r²SCAN+D4 run on ZrNb2Te6 [P-31m], no spin finished: atomic volume = 28.4 Å3/atom
r²SCAN+rVV10 run on CaY2O4 [Fd-3m] finished: atomic volume = 15.7 Å3/atom
DFT (r2SCAN) run on hexagonal TcIr [P-6m2] finished: atomic volume = 14.1 Å3/atom
DFT (r2SCAN) run on vanadium aluminium carbide MAX phase [P63/mmc] finished: atomic volume = 11.8 Å3/atom
r²SCAN+rVV10 run on tetragonal GaBi2Te [P4/mmm] finished: atomic volume = 30.3 Å3/atom
DFT (r2SCAN) run on Cr3GaC2 [P63/mmc] finished: atomic volume = 10.9 Å3/atom
DFT (r2SCAN) run on BaSn2Bi [Cm] finished: atomic volume = 33.4 Å3/atom
DFT (r2SCAN) run on triclinic ScTi7Ta8C16 [P-1] finished: atomic volume = 10.8 Å3/atom